Relaxed structures from a DFT study of a Ge vacancy near the interface of HfO2 on Ge(001)

They can include metastable forms and reference structures, such as a clean host or a free molecule. Learned potentials proposed many of the starting structures, and made any amorphous part.

A periodic cell (Ge87H4Hf37O86), relaxed in r2SCAN:
214
Lattice="11.3521 0 0 0 11.3521 0 -0.0988 -0.4446 27.7928" pbc="T T T"
Ge 11.069 8.822 0.422
Ge 0.376 2.48 0.481
Ge 8.184 5.535 0.53
Ge 5.877 7.958 0.508
Ge 2.683 0.072 0.599
Ge 8.752 0.016 0.663
Ge 5.122 3.247 0.656
Ge 3.314 5.019 0.659
Ge 9.826 7.053 1.672
Ge 7.081 9.815 1.71
Ge 4.212 1.393 1.943
Ge 4.208 6.907 1.947
Ge 1.305 9.912 1.94
Ge 1.47 4.112 1.953
Ge 6.94 4.114 2.035
Ge 10.093 1.422 2.058
Ge 11.283 5.622 3.157
Ge 8.477 8.431 3.241
Ge 5.663 11.231 3.208
Ge 2.764 8.42 3.259
Ge 8.492 2.76 3.352
Ge 2.777 2.685 3.453
Ge 5.632 5.604 3.462
Ge 0.007 11.26 3.486
Ge 7.074 1.27 4.699
Ge 9.9 4.237 4.709
Ge 1.346 6.978 4.671
Ge 4.223 9.845 4.678
Ge 9.87 9.806 4.749
Ge 4.203 4.145 4.806
Ge 7.071 7.061 4.761
Ge 1.403 1.31 4.892
Ge 5.662 2.712 6.141
Ge 2.748 5.57 6.145
Ge 11.297 8.38 6.136
Ge 8.472 11.24 6.147
Ge 11.285 2.774 6.17
Ge 8.477 5.628 6.159
Ge 5.623 8.451 6.157
Ge 2.851 11.226 6.21
Ge 4.165 7.007 7.542
Ge 4.269 1.328 7.606
Ge 9.862 1.333 7.578
Ge 1.359 4.155 7.596
Ge 7.058 4.167 7.558
Ge 9.878 7.004 7.611
Ge 1.373 9.793 7.556
Ge 7.071 9.855 7.574
Ge 5.585 5.577 8.949
Ge 5.704 -0.077 8.993
Ge 11.306 -0.124 8.957
Ge 2.801 2.73 9.009
Ge 8.468 2.769 9.009
Ge 11.269 5.546 8.99
Ge 2.747 8.381 8.999
Ge 8.474 8.457 9.029
Ge 4.251 9.83 10.292
Ge 1.385 1.247 10.388
Ge 4.191 4.185 10.44
Ge 1.292 6.94 10.406
Ge 6.984 7.022 10.357
Ge 7.099 1.342 10.45
Ge 9.908 4.133 10.467
Ge 9.942 9.847 10.48
Ge 2.863 -0.178 11.75
Ge 0.04 2.676 11.842
Ge 5.589 2.721 11.83
Ge 8.411 5.653 11.756
Ge 5.539 8.42 11.79
Ge 8.567 -0.03 11.887
Ge 2.731 5.614 11.856
Ge 11.299 8.335 11.928
Ge 7.015 4.208 13.144
Ge 6.953 9.977 13.086
Ge 4.108 1.319 13.216
Ge 3.781 7.356 13.245
Ge 1.831 9.406 13.159
Ge 1.301 4.201 13.305
Ge 9.765 6.994 13.349
Ge 9.994 1.361 13.397
Ge 5.509 5.816 14.356
Ge 8.945 3.334 14.499
Ge 10.712 5.085 14.496
Ge 8.014 8.364 14.525
O 1.169 10.314 14.51
Ge 5.533 -0.081 14.576
Ge 2.603 2.611 14.681
O 6.59 7.239 14.763
Ge 0.188 0.29 15.104
O 4.59 10.101 15.44
H 6.448 0.772 15.507
O 1.437 1.524 15.627
H 11.116 5.339 15.939
O 3.603 2.86 16.086
O 5.703 5.267 16.057
O 8.568 3.018 16.194
O 7.799 8.817 16.233
O 3.046 5.615 16.318
O 1.07 8.355 16.532
O 10.872 -0.195 16.64
O 8.318 5.938 16.67
Hf 6.439 7.167 16.92
O 4.63 7.95 17.222
Hf 7.462 4.172 17.419
Hf 2.01 6.919 17.428
O 2.297 10.677 17.409
O 8.292 0.402 17.52
O 4.465 0.721 17.482
O 5.792 3.044 17.519
Hf 4.038 4.387 17.521
Hf 4.268 9.941 17.459
Hf 2.548 1.343 17.698
O 0.277 5.873 17.904
O 10.063 8.529 17.883
Hf 6.412 1.139 18.024
Hf 0.534 9.724 17.959
O 6.238 10.297 17.998
O 2.217 3.34 18.07
Hf 8.321 9.764 18.094
Hf 9.7 6.605 18.187
O 5.855 5.66 18.414
Hf 9.899 1.365 18.513
O 7.671 7.679 18.564
O 0.607 1.201 18.666
O 8.004 2.572 18.842
O 10.455 3.461 18.886
O 2.857 5.594 18.906
O 8.343 5.119 18.992
O 1.9 8.236 18.979
O 9.977 10.697 19.108
Hf 0.895 4.279 19.217
O 4.09 9.886 19.581
O 2.998 1.149 19.774
O 5.881 0.903 19.91
O 4.341 3.722 19.902
O 1.015 10.317 19.91
Hf 6.847 6.391 19.995
O 10.122 6.544 20.138
O 7.726 10.096 20.061
Hf 8.961 3.73 20.426
O 9.842 1.501 20.595
O 6.024 8.114 20.569
Hf 1.194 0.869 20.695
Hf 2.527 9.112 20.724
Hf 5.776 10.214 20.678
O 1.262 2.937 20.76
Hf 3.43 5.396 20.838
Hf 4.526 2.048 20.912
O 1.156 5.479 20.948
Hf 9.385 10.507 21.123
O 7.882 5.275 21.331
O 3.382 7.308 21.363
O 5.395 5.735 21.491
O 10.394 3.887 21.844
Hf 10.978 6.828 21.895
O 9.517 8.675 21.943
O 2.07 10.831 22.047
O 7.989 2.925 22.12
O 0.906 8.371 22.089
O 4.218 9.53 22.087
O 10.957 -0.082 22.258
O 5.432 0.333 22.294
O 8.3 0.201 22.45
O 3.197 1.748 22.431
Hf 5.166 7.721 22.421
O 2.997 4.409 22.522
O 5.329 3.127 22.552
Hf 0.965 3.938 22.573
Hf 9.68 1.887 22.778
Hf 6.768 4.475 22.805
O 6.763 9.252 22.755
Hf 3.647 -0.103 23.341
O 9.539 6.489 23.337
O 0.371 2.082 23.354
O 6.792 6.699 23.374
Hf 0.625 9.906 23.411
O 0.621 5.745 23.5
Hf 8.379 8.229 23.675
Hf 6.762 -0.181 23.863
Hf 3.818 3.235 23.959
O 2.443 9.846 24.313
O 9.568 3.428 24.407
O 4.622 7.494 24.352
O 10.355 9.09 24.427
O 9.37 0.994 24.638
O 1.833 3.712 24.643
O 4.999 10.448 24.689
O 6.777 1.624 24.848
O 7.399 4.57 24.757
O 4.886 4.739 24.756
O 3.095 1.417 24.899
O 7.997 9.909 24.942
Hf 9.377 5.416 25.035
O 0.331 -0.123 25.097
Hf 1.113 1.754 25.223
Hf 6.094 6.308 25.308
Hf 1.435 5.726 25.427
O 8.139 7.029 25.475
Hf 3.664 8.856 25.586
Hf 9.768 10.636 25.607
Hf 8.342 2.434 25.69
O 2.188 7.507 25.71
O 10.992 5.741 26.154
O 11.126 2.441 26.639
O 5.237 7.815 26.665
O 2.573 4.909 26.89
H 0.272 8.023 26.89
O 8.546 0.601 27
H 5.488 2.408 27.036
O 8.658 4.119 26.97
O 3.363 9.955 27.242
O 1.549 0.898 27.574
O 6.698 6.055 27.601
O 9.872 9.777 27.591

A periodic cell (Ge87H4Hf37O86, charge -1, net moment 1 μB), relaxed in r2SCAN:
214
Lattice="11.3521 0 0 0 11.3521 0 -0.0988 -0.4446 27.7928" pbc="T T T"
Ge 0.303 2.477 0.467
Ge 8.148 5.527 0.517
Ge 5.853 7.943 0.513
Ge 11.054 8.782 0.456
Ge 2.626 0.099 0.581
Ge 5.064 3.234 0.647
Ge 3.266 5.005 0.672
Ge 8.751 11.309 0.668
Ge 9.78 7.036 1.69
Ge 7.041 9.796 1.717
Ge 4.158 1.389 1.946
Ge 1.408 4.103 1.949
Ge 4.17 6.893 1.943
Ge 1.265 9.927 1.945
Ge 6.893 4.099 2.014
Ge 10.052 1.399 2.065
Ge 11.23 5.608 3.172
Ge 2.723 8.415 3.248
Ge 5.603 11.214 3.207
Ge 8.438 2.744 3.345
Ge 8.428 8.414 3.258
Ge 2.71 2.667 3.457
Ge 5.589 5.584 3.462
Ge 11.308 11.251 3.513
Ge 7.015 1.252 4.693
Ge 9.845 4.219 4.713
Ge 1.296 6.98 4.667
Ge 4.163 9.825 4.684
Ge 4.145 4.128 4.808
Ge 7.019 7.042 4.776
Ge 9.806 9.796 4.773
Ge 1.344 1.307 4.919
Ge 5.596 2.677 6.143
Ge 2.693 5.566 6.141
Ge 11.247 8.369 6.144
Ge 11.225 2.779 6.198
Ge 8.43 5.608 6.17
Ge 5.562 8.433 6.165
Ge 2.774 11.192 6.22
Ge 8.384 11.223 6.169
Ge 4.197 1.281 7.605
Ge 9.797 1.313 7.577
Ge 6.999 4.137 7.552
Ge 1.307 4.178 7.62
Ge 4.101 6.996 7.553
Ge 9.834 6.994 7.619
Ge 1.294 9.776 7.597
Ge 6.973 9.837 7.611
Ge 5.519 5.541 8.937
Ge 11.198 -0.136 8.986
Ge 2.722 2.681 8.979
Ge 8.406 2.744 9.009
Ge 11.257 5.599 9.041
Ge 2.689 8.358 9.032
Ge 8.425 8.451 9.018
Ge 5.559 -0.139 9.054
Ge 6.935 6.991 10.316
Ge 1.353 1.195 10.386
Ge 6.993 1.318 10.423
Ge 4.124 4.12 10.401
Ge 9.861 4.142 10.435
Ge 4.033 9.856 10.437
Ge 1.197 7.062 10.529
Ge 9.879 9.777 10.53
Ge 8.385 5.642 11.728
Ge 5.483 8.377 11.736
Ge -0.037 2.621 11.788
Ge 5.537 2.689 11.83
Ge 2.617 5.499 11.777
Ge 8.453 -0.051 11.86
Ge 2.4 10.943 11.97
Ge 0.138 8.693 12.145
Ge 3.945 1.235 13.044
Ge 7.105 4.085 13.103
Ge 3.974 6.96 13.148
Ge 6.866 9.883 13.091
Ge 9.834 7.04 13.183
Ge 1.245 4.117 13.286
Ge 9.993 1.248 13.369
O 2.782 7.908 14.052
Ge 5.703 5.629 14.345
Ge 9.025 3.252 14.441
Ge 10.679 5.102 14.413
Ge 5.27 -0.214 14.45
Ge 8.061 8.294 14.463
Ge 2.654 2.573 14.655
O 6.604 7.192 14.775
Ge 2.3 9.438 14.853
Ge 0.409 0.057 15.028
O 4.101 10.076 15.409
H 6.13 0.51 15.522
O 1.552 1.444 15.653
H 11.081 5.375 15.856
O 3.616 2.877 16.118
O 5.84 5.199 16.11
O 8.594 3.031 16.168
O 7.864 8.789 16.203
O 1.55 8.573 16.335
O 3.194 5.651 16.354
O 11.001 -0.266 16.616
O 8.385 5.971 16.664
Hf 6.508 7.173 16.891
O 4.707 8.009 17.23
Hf 7.52 4.187 17.36
Hf 2.166 6.946 17.409
O 8.382 0.419 17.508
O 4.526 0.729 17.49
O 2.365 10.735 17.51
Hf 2.608 1.414 17.622
O 5.847 3.041 17.57
Hf 4.132 4.383 17.553
Hf 4.332 9.973 17.598
O 0.402 5.97 17.834
O 10.236 8.53 17.811
O 6.321 10.317 17.878
Hf 6.488 1.146 18.023
Hf 8.409 9.768 18.018
O 2.277 3.388 18.123
Hf 9.772 6.62 18.138
Hf 0.575 9.879 18.069
O 5.881 5.719 18.434
Hf 9.96 1.402 18.517
O 7.783 7.71 18.554
O 0.669 1.189 18.666
O 8.076 2.579 18.836
O 10.526 3.5 18.862
O 2.938 5.671 18.905
O 1.951 8.317 18.931
O 8.388 5.135 18.957
O 10.059 10.688 19.086
Hf 0.937 4.366 19.204
O 4.183 9.915 19.64
O 3.085 1.195 19.764
O 5.949 0.895 19.915
O 4.4 3.746 19.921
Hf 6.914 6.437 19.971
O 7.783 10.132 19.994
O 1.061 10.366 19.973
O 10.22 6.502 20.092
Hf 9.008 3.767 20.395
O 9.876 1.515 20.58
O 6.08 8.147 20.562
Hf 1.343 0.946 20.712
O 1.296 2.994 20.74
Hf 2.572 9.13 20.748
Hf 3.487 5.408 20.844
Hf 5.892 10.245 20.773
Hf 4.6 2.06 20.927
O 1.219 5.515 20.942
Hf 9.431 10.529 21.106
O 7.945 5.322 21.306
O 3.427 7.331 21.34
O 5.444 5.758 21.487
O 10.425 3.908 21.839
Hf 11.01 6.838 21.884
O 9.539 8.673 21.897
O 8.006 2.952 22.062
O 0.945 8.383 22.065
O 4.248 9.555 22.111
O 2.108 10.847 22.064
O 10.963 -0.088 22.28
O 5.466 0.384 22.325
O 8.306 0.223 22.411
O 3.199 1.762 22.382
Hf 5.197 7.747 22.41
O 3.027 4.443 22.536
O 5.35 3.156 22.596
Hf 0.99 3.957 22.569
O 6.792 9.321 22.701
Hf 9.691 1.899 22.766
Hf 6.814 4.508 22.761
O 0.387 2.09 23.342
O 9.566 6.496 23.326
O 6.823 6.768 23.342
Hf 3.678 -0.073 23.365
Hf 0.658 9.917 23.404
O 0.658 5.77 23.472
Hf 8.404 8.234 23.647
Hf 6.806 -0.139 23.898
Hf 3.829 3.285 23.985
O 4.645 7.523 24.332
O 2.483 9.858 24.302
O 9.537 3.42 24.39
O 10.393 9.072 24.4
O 9.435 0.947 24.606
O 1.823 3.719 24.639
O 7.367 4.668 24.69
O 5.046 10.49 24.698
O 4.829 4.777 24.84
O 3.098 1.438 24.876
O 6.881 1.638 24.899
O 8.033 9.904 24.913
Hf 9.348 5.424 25.032
O 0.374 -0.14 25.097
Hf 1.106 1.754 25.232
Hf 6.098 6.338 25.301
Hf 1.437 5.734 25.427
O 8.156 7.066 25.456
Hf 3.668 8.861 25.6
Hf 9.812 10.594 25.608
O 2.206 7.512 25.698
Hf 8.483 2.358 25.764
O 10.982 5.731 26.118
O 11.002 2.382 26.602
O 5.231 7.837 26.662
O 8.631 4.137 26.923
O 2.499 4.899 26.906
H 0.264 7.967 26.933
O 8.591 0.544 26.986
H 5.408 2.394 27.021
O 3.306 9.992 27.206
O 1.518 0.95 27.523
O 6.681 6.059 27.557
O 9.866 9.729 27.576

A periodic cell (Ge87H4Hf37O86, charge -1, net moment 1 μB), relaxed in r2SCAN:
214
Lattice="11.3521 0 0 0 11.3521 0 -0.0988 -0.4446 27.7928" pbc="T T T"
Ge 0.335 2.478 0.469
Ge 8.162 5.527 0.513
Ge 5.866 7.948 0.501
Ge 11.076 8.79 0.459
Ge 2.652 0.091 0.586
Ge 5.085 3.241 0.654
Ge 3.28 5.016 0.667
Ge 8.773 11.319 0.667
Ge 9.799 7.036 1.686
Ge 7.064 9.8 1.712
Ge 4.192 6.899 1.947
Ge 4.182 1.389 1.95
Ge 1.432 4.105 1.955
Ge 6.915 4.103 2.024
Ge 1.292 9.926 1.957
Ge 10.076 1.406 2.068
Ge 11.25 5.611 3.174
Ge 5.635 11.219 3.212
Ge 2.749 8.419 3.266
Ge 8.449 8.415 3.257
Ge 8.462 2.745 3.357
Ge 2.737 2.673 3.462
Ge 5.61 5.589 3.47
Ge 11.334 11.256 3.518
Ge 7.042 1.254 4.71
Ge 9.87 4.223 4.724
Ge 1.313 6.983 4.674
Ge 4.202 9.833 4.698
Ge 4.165 4.134 4.819
Ge 7.045 7.046 4.783
Ge 9.833 9.794 4.773
Ge 1.374 1.31 4.927
Ge 2.706 5.575 6.149
Ge 5.621 2.686 6.156
Ge 11.249 2.776 6.206
Ge 8.454 5.612 6.184
Ge 5.594 8.433 6.184
Ge 11.27 8.374 6.158
Ge 2.82 11.21 6.234
Ge 8.417 11.214 6.178
Ge 4.237 1.297 7.638
Ge 9.825 1.304 7.588
Ge 7.017 4.15 7.566
Ge 1.328 4.176 7.626
Ge 4.113 7.003 7.564
Ge 9.86 6.997 7.641
Ge 1.337 9.785 7.592
Ge 7.016 9.831 7.636
Ge 11.287 -0.106 8.989
Ge 2.761 2.719 9.004
Ge 8.421 2.734 9.006
Ge 5.528 5.555 8.951
Ge 2.735 8.4 9.049
Ge 5.604 -0.143 9.078
Ge 11.263 5.575 9.058
Ge 8.446 8.429 9.069
Ge 1.417 1.227 10.415
Ge 9.86 4.111 10.449
Ge 4.149 4.154 10.45
Ge 6.893 7.012 10.366
Ge 7.035 1.315 10.452
Ge 1.323 6.97 10.5
Ge 9.916 9.848 10.506
Ge 4.094 9.867 10.478
Ge 8.236 5.494 11.698
Ge 0.004 2.643 11.809
Ge 5.507 2.643 11.845
Ge 8.534 -0.027 11.89
Ge 2.76 5.597 11.913
Ge 5.437 8.357 11.857
Ge 11.109 8.207 11.983
Ge 2.469 10.971 11.983
Ge 3.983 1.211 13.134
Ge 6.923 9.944 13.067
Ge 7.005 4.033 13.187
Ge 9.559 6.814 13.238
Ge 1.28 4.158 13.282
Ge 10.06 1.257 13.396
Ge 3.807 7.214 13.457
O 0.338 8.682 13.601
Ge 5.586 5.69 14.343
Ge 10.673 5.04 14.433
Ge 5.502 -0.07 14.518
Ge 9.001 3.217 14.476
Ge 7.996 8.318 14.483
Ge 1.736 9.284 14.581
Ge 2.643 2.595 14.669
O 6.566 7.204 14.787
Ge 0.377 0.129 15.117
H 6.392 0.816 15.46
O 4.619 10.127 15.489
O 1.498 1.52 15.673
H 11.031 5.384 15.869
O 3.624 2.883 16.112
O 5.772 5.224 16.103
O 8.615 3.004 16.211
O 1.329 8.456 16.218
O 7.812 8.798 16.218
O 3.107 5.632 16.32
O 10.892 -0.117 16.68
O 8.339 5.972 16.653
Hf 6.442 7.175 16.901
O 4.601 7.947 17.239
Hf 7.503 4.192 17.363
Hf 2.119 6.968 17.373
O 2.308 10.711 17.403
O 8.313 0.399 17.499
O 4.492 0.739 17.502
Hf 4.094 4.394 17.53
Hf 4.292 9.96 17.466
O 5.832 3.057 17.564
Hf 2.582 1.397 17.661
O 0.358 5.97 17.831
O 10.188 8.558 17.808
Hf 6.445 1.153 18.011
Hf 8.352 9.768 18.05
O 6.264 10.289 18.021
O 2.242 3.382 18.096
Hf 9.742 6.639 18.129
Hf 0.517 9.903 18.069
Hf 9.936 1.389 18.447
O 5.872 5.708 18.432
O 7.749 7.702 18.548
O 0.652 1.161 18.671
O 8.068 2.563 18.835
O 10.518 3.48 18.842
O 8.386 5.127 18.949
O 2.897 5.676 18.879
O 1.889 8.35 18.871
O 10.014 10.704 19.076
Hf 0.919 4.369 19.184
O 4.108 9.926 19.587
O 3.026 1.185 19.778
O 5.916 0.931 19.904
O 4.359 3.754 19.891
Hf 6.901 6.428 19.971
O 7.777 10.127 20.036
O 0.993 10.351 19.973
O 10.186 6.547 20.081
Hf 9.004 3.746 20.382
O 6.059 8.147 20.535
O 9.927 1.507 20.574
Hf 1.238 0.949 20.721
O 1.291 3.002 20.726
Hf 2.557 9.146 20.706
Hf 5.824 10.245 20.657
Hf 3.466 5.425 20.818
Hf 4.554 2.072 20.906
O 1.197 5.527 20.928
Hf 9.429 10.54 21.108
O 7.934 5.302 21.292
O 3.417 7.349 21.302
O 5.429 5.762 21.471
O 10.42 3.924 21.823
Hf 10.994 6.848 21.87
O 9.544 8.686 21.908
O 2.1 10.853 22.035
O 8.012 2.945 22.061
O 0.938 8.379 22.056
O 4.244 9.562 22.069
O 10.975 -0.085 22.281
O 5.454 0.372 22.285
O 8.328 0.235 22.426
O 3.2 1.777 22.403
Hf 5.195 7.76 22.39
O 3.021 4.456 22.515
O 5.343 3.159 22.569
Hf 0.985 3.975 22.551
O 6.789 9.296 22.714
Hf 9.694 1.906 22.763
Hf 6.806 4.502 22.753
Hf 3.672 -0.074 23.332
O 0.4 2.096 23.308
O 9.554 6.497 23.315
O 6.813 6.752 23.329
Hf 0.661 9.904 23.394
O 0.648 5.78 23.469
Hf 8.397 8.24 23.644
Hf 6.789 -0.16 23.85
Hf 3.819 3.282 23.962
O 4.642 7.527 24.317
O 2.488 9.849 24.277
O 9.553 3.429 24.386
O 10.399 9.071 24.405
O 9.482 0.972 24.62
O 1.821 3.73 24.626
O 7.375 4.656 24.686
O 5.032 10.488 24.679
O 4.838 4.773 24.815
O 3.089 1.443 24.875
O 6.899 1.618 24.867
O 8.043 9.925 24.901
Hf 9.351 5.429 25.018
O 0.391 -0.145 25.091
Hf 1.103 1.756 25.205
Hf 6.095 6.334 25.28
Hf 1.433 5.739 25.418
O 8.147 7.066 25.448
Hf 3.673 8.866 25.583
Hf 9.823 10.6 25.6
Hf 8.477 2.361 25.745
O 2.207 7.516 25.689
O 10.98 5.744 26.115
O 11.047 2.399 26.611
O 5.234 7.83 26.653
O 8.636 4.133 26.925
O 2.508 4.912 26.906
H 0.299 7.978 26.941
O 8.605 0.555 26.99
H 5.44 2.398 27.031
O 3.322 9.986 27.206
O 1.533 0.931 27.543
O 6.692 6.058 27.563
O 9.89 9.737 27.579

A periodic cell (Ge87H4Hf37O86, charge -2), relaxed in r2SCAN:
214
Lattice="11.3521 0 0 0 11.3521 0 -0.0988 -0.4446 27.7928" pbc="T T T"
Ge 0.364 2.411 0.495
Ge 8.18 5.494 0.528
Ge 5.882 7.916 0.491
Ge 11.141 8.732 0.497
Ge 2.666 0.021 0.639
Ge 5.133 3.205 0.642
Ge 3.304 4.976 0.602
Ge 8.83 11.251 0.695
Ge 9.853 6.987 1.704
Ge 7.111 9.749 1.721
Ge 4.236 1.347 1.943
Ge 1.49 4.063 1.939
Ge 4.226 6.852 1.936
Ge 6.958 4.059 2.04
Ge 1.338 9.865 2.023
Ge 10.117 1.363 2.094
Ge 11.332 5.574 3.182
Ge 5.704 11.195 3.216
Ge 2.819 8.371 3.298
Ge 8.513 8.381 3.271
Ge 8.524 2.716 3.379
Ge 2.817 2.657 3.459
Ge 5.669 5.566 3.471
Ge 0.044 11.24 3.555
Ge 7.113 1.223 4.726
Ge 9.958 4.194 4.737
Ge 1.402 6.935 4.703
Ge 4.282 9.807 4.709
Ge 4.246 4.109 4.832
Ge 7.123 7.012 4.8
Ge 9.9 9.768 4.794
Ge 1.465 1.298 4.939
Ge 5.717 2.674 6.17
Ge 0.011 2.774 6.232
Ge 2.821 5.555 6.189
Ge 8.566 5.594 6.206
Ge 0.013 8.353 6.164
Ge 5.686 8.42 6.196
Ge 8.5 11.2 6.204
Ge 2.919 11.204 6.251
Ge 9.93 1.303 7.596
Ge 7.125 4.134 7.579
Ge 4.243 6.99 7.603
Ge 1.444 9.759 7.596
Ge 4.347 1.288 7.66
Ge 1.449 4.169 7.674
Ge 9.991 6.985 7.665
Ge 7.108 9.81 7.658
Ge 8.55 2.743 9.028
Ge 5.69 5.555 8.993
Ge 0.017 11.207 8.986
Ge 5.72 -0.142 9.111
Ge 2.928 2.743 9.052
Ge 0.086 5.617 9.117
Ge 2.838 8.386 9.075
Ge 8.548 8.399 9.072
Ge 1.478 1.249 10.359
Ge 10.003 4.147 10.443
Ge 7.041 7.028 10.434
Ge 7.189 1.3 10.471
Ge 4.26 4.247 10.518
Ge 4.311 9.745 10.502
Ge 9.997 9.824 10.509
Ge 1.527 6.971 10.623
Ge 0.155 2.706 11.785
Ge 5.73 2.741 11.821
Ge 8.514 5.614 11.786
Ge 2.808 11.161 11.857
Ge 8.616 -0.072 11.953
Ge 5.437 8.123 12.022
Ge 0.1 8.465 12.022
Ge 3.181 5.841 12.161
Ge 4.176 1.374 13.135
Ge 6.984 9.839 13.075
Ge 7.235 4.093 13.226
Ge 1.484 4.23 13.181
Ge 10.182 1.322 13.312
Ge 9.924 6.989 13.3
Ge 1.653 9.729 13.563
Ge 5.632 5.736 14.348
Ge 5.525 -0.109 14.44
Ge 10.935 5.095 14.434
Ge 9.257 3.265 14.51
Ge 8.215 8.332 14.541
Ge 2.714 2.663 14.64
O 6.927 7.047 14.758
Ge 0.431 0.195 14.981
Ge 3.958 8.274 15.113
O 4.298 10.222 15.266
H 6.302 0.65 15.541
O 1.63 1.465 15.614
O 3.748 3.226 15.905
H -0.034 5.352 15.878
O 5.93 5.18 16.114
O 9.021 2.841 16.282
O 8.217 8.636 16.34
O 3.067 5.897 16.38
O 10.861 -0.096 16.477
O 2.747 8.568 16.451
O 5.186 8.294 16.598
O 8.535 5.837 16.82
Hf 6.672 7.022 16.888
O -0.039 8.151 17.022
O 7.99 0.332 17.2
Hf 7.605 4.008 17.279
O 4.29 0.693 17.422
O 5.842 3.054 17.501
Hf 4.005 4.555 17.476
Hf 1.782 7.051 17.469
Hf 4.029 9.989 17.474
O 2.051 10.715 17.59
O 0.199 5.774 17.818
Hf 2.354 1.371 17.885
Hf 6.272 1.142 17.977
Hf 9.789 1.543 17.975
O 2.159 3.409 17.963
Hf 9.853 6.958 18.065
Hf 0.199 9.935 18.119
Hf 8.112 9.855 18.136
O 6.055 10.276 18.228
O 5.464 6.011 18.398
O 0.443 1.265 18.644
O 7.66 7.625 18.579
O 8.066 2.359 18.742
O 9.726 -0.277 18.828
O 10.342 3.489 18.804
O 2.679 5.712 18.859
O 7.741 4.823 19.037
O 1.636 8.382 19.008
O 9.847 8.804 18.973
Hf 0.809 4.332 19.15
O 3.895 9.827 19.507
O 5.713 0.984 19.869
O 2.812 1.161 19.86
O 4.207 3.789 19.853
O 10.016 6.192 19.919
Hf 6.68 6.396 19.947
O 7.704 10.222 20.128
O 0.46 10.382 20.117
Hf 8.985 3.892 20.381
O 5.962 8.187 20.542
Hf 5.676 10.253 20.544
O 1.19 3.019 20.718
O 10.123 1.553 20.82
Hf 3.314 5.465 20.787
Hf 2.345 9.13 20.758
Hf 0.856 0.995 20.893
Hf 4.396 2.115 20.899
O 1.16 5.538 20.89
Hf 9.594 10.277 20.887
O 7.845 5.416 21.332
O 3.301 7.391 21.3
O 5.291 5.779 21.482
O 10.385 4.398 21.767
Hf 10.775 6.655 21.784
O 9.413 8.481 21.84
O 8.026 2.986 22.008
O 0.775 8.265 22.001
O 4.149 9.593 21.993
O 1.928 10.841 22.047
O 5.378 0.35 22.258
O 10.787 -0.334 22.416
O 8.306 0.067 22.416
O 3.137 1.765 22.439
Hf 5.103 7.776 22.39
Hf 0.872 4.003 22.52
O 2.922 4.445 22.497
O 5.261 3.153 22.554
Hf 9.468 1.669 22.734
Hf 6.734 4.51 22.735
O 6.684 9.21 22.805
O 0.309 1.994 23.042
Hf 3.582 -0.113 23.304
O 6.701 6.707 23.343
O 9.468 6.431 23.36
Hf 0.594 9.709 23.425
O 0.618 5.824 23.469
Hf 8.332 8.183 23.65
Hf 6.725 -0.248 23.776
Hf 3.67 3.247 23.937
O 2.489 9.686 24.181
O 4.55 7.485 24.32
O 9.611 3.406 24.412
O 10.332 8.914 24.44
O 1.631 3.663 24.568
O 9.791 0.955 24.723
O 7.193 1.525 24.732
O 7.325 4.622 24.658
O 4.944 10.512 24.679
O 2.843 1.38 24.834
O 4.755 4.71 24.805
O 8.043 9.923 24.886
Hf 0.831 1.654 25.02
Hf 9.28 5.388 25.047
O 0.448 -0.359 25.146
Hf 6.018 6.276 25.259
Hf 1.357 5.705 25.392
O 8.056 7.033 25.458
Hf 3.613 8.817 25.59
Hf 9.832 10.479 25.617
O 2.14 7.477 25.745
Hf 8.649 2.29 25.791
O 10.929 5.72 26.137
O 11.015 2.316 26.653
O 5.21 7.776 26.652
O 2.511 4.835 26.844
O 8.621 4.096 26.929
O 8.642 0.46 27.011
H 5.527 2.356 27.032
H 0.409 7.932 26.999
O 3.306 9.931 27.229
O 1.486 0.8 27.648
O 6.701 6.014 27.598
O 9.934 9.652 27.611
